{"compound": "epi-Si0.5Ge0.5 on (001) Si with no strain relaxation", "system": "Ge atom (bonded to 3 Si at 2.40 to 2.66 Å and 1 Ge at 2.44 Å; 3.5 Å from the defect's centre; 0.9 Å into the Si0.5Ge0.5 from the interface) at a Ge vacancy (charge -2; 3.5 Å into the Si0.5Ge0.5 from the interface) in a stack", "method": "r2SCAN ΔSCF on HSE06 geometries", "remark": "atoms' shifts narrowly missed their lab check; one small model of the interface", "core-level Ge 2p binding-energy shift (relative to the same atom without the defect) [eV]": -0.86}